Simulation summary

Formula & Space group & System & Method & Cubic-to-harmonic force ratio in percent at classical thermal displacements & % of heat-carrying phonon scattering from 4ph processes & Wigner coherence term as a percentage of total κ$_{L}$ \\
\hline
Y$_{4}$O$_{4}$S$_{3}$ & Amm2 & T = 300 K & DFT (r2SCAN) & 15 & 6 & 4 \\